Computed values

formula & space group & system & method & remark & result \\
\hline
antipolar orthorhombic (Pbca) ZrO2 with Y on 6.25% of the cation sites and compensating vacancies on 1.56% of the O sites & - & clamped to the polar phase's (001) plane at +1% biaxial strain, in its own lowest orientation, one quasi-random Zr30Y2O63 cell & HSE06 on r2SCAN+rVV10 geometries & not checked against measurements & computed electronic band gap (counting any defect levels) 4.96 eV \\
reaction cyclo[C(CH2CH3)CH2CH2CHCH]* → EtCpH* + H* on Co/Si-terminated CoSi2(110) & - & EtCpH: 1-ethylcyclopentadiene & optB88-vdW//rev-vdW-DF2 & not checked against measurements & energy of reaction with all species adsorbed separately -0.03 eV \\
hafnia & Pca21 & V_Hf defect, total magnetic moment 0 μB for q = 0 and 1 μB for q = -1 & HISS & the same atoms are lower as another defect; a lower electronic state was found; the carrier changes its orbital on the way; one vibration describes it poorly; such barriers missed their lab check, and real ones can be far lower & Marcus-theory energy barrier to electron capture, initial charge 0 0.07 eV; classical activation energy for hole capture at charge -1, from the CC diagram 0.40 eV; Marcus activation energy for hole capture by the defect in charge state -1 0.19 eV \\
deprotonation of [SeO(OH)2] to [SeO2(OH)]⁻ and H⁺ in aqueous solution & - & - & PBE0-D3(BJ)/SMD//B3LYP-D4 with no outer waters and a literature proton hydration energy & the same calculation in ωB97M-V/SMD missed its lab check; the method's mean absolute error on like measurements is 4.1 log units & dissociation constant (pKa, 25 °C) 5.9 \\